First-principles data

Compound & Symmetry & Case & Method & Result \\
\hline
CaAl2Ge2O8 & P-3, No. 147 & - & PET-OMat-S (machine-learned potential) & lowest q = 0 optical phonon frequency ν_opt (minus sign if imaginary) 94.79 cm⁻¹; average lattice thermal conductivity at 300 K 5.593 W m⁻¹ K⁻¹; phonon thermal conductivity perpendicular to the c-axis at 300 K 6.239 W m⁻¹ K⁻¹; κ_ph ∥ c at 300 K 4.302 W m⁻¹ K⁻¹; isotopically pure lattice thermal conductivity κ_pure at 300 K, averaged over x, y and z 5.638 W m⁻¹ K⁻¹ \\
Cs4Ca2Te3S & Cm, No. 8 & under +1.5% shear between [001] and [010] & PBEsol & lowest q = 0 optical phonon frequency ν_opt (minus sign if imaginary) 19.31 cm⁻¹; average ε_∞ 3.992; directionally averaged long-wavelength refractive index 1.998 \\
HfTaNbC2 & Imm2, No. 44 & +2% biaxial (001) strain at constant perpendicular cell length & PBEsol & lowest q = 0 optical phonon frequency ν_opt (minus sign if imaginary) 118.2 cm⁻¹ \\
Ba3Lu2S6 & I4/mmm, No. 139 & - & PBEsol & lowest q = 0 optical phonon frequency ν_opt (minus sign if imaginary) 30.75 cm⁻¹; average ε_∞ 5.588; directionally averaged long-wavelength refractive index 2.364 \\
WPd3 & P63/mmc, No. 194 & - & BEEF-vdW & lowest q = 0 optical phonon frequency ν_opt (minus sign if imaginary) 88.90 cm⁻¹ \\
Be3ZnS2Se2 & R3m, No. 160 & -1.5% (0001) biaxial strain & r²SCAN & lowest q = 0 optical phonon frequency ν_opt (minus sign if imaginary) 61.45 cm⁻¹; average ε_∞ 5.490; directionally averaged long-wavelength refractive index 2.343; signed birefringence (n_ε − n_ω) 0.034 \\
AgAu2TeSe3I & Cm, No. 8 & - & r²SCAN & lowest q = 0 optical phonon frequency ν_opt (minus sign if imaginary) 20.49 cm⁻¹ \\
BaCoNiP2 & I-4m2, No. 119 & - & r²SCAN & lowest q = 0 optical phonon frequency ν_opt (minus sign if imaginary) 99.02 cm⁻¹ \\